First-principles data

At the GGA-PBEsol level, Co (cobalt) [No. 225] (tensile axis ∥ [110], all other σij = 0) shows a distance between the Co-Co neighbours that the load stretches most (at 0% tensile strain) of 2.452 Å, a distance between the Co-Co neighbours that the load stretches most (at 1% tensile strain) of 2.477 Å, a distance between the Co-Co neighbours that the load stretches most (at 2.5% tensile strain) of 2.514 Å and a distance between the Co-Co neighbours that the load stretches most (at 5% tensile strain) of 2.575 Å.